DFT results

| Formula | Symmetry | Theory | Atomic volume [Å³ per atom] |
|---|---|---|---|
| Zn2PtO4 | Imma | r2SCAN | 11.2 |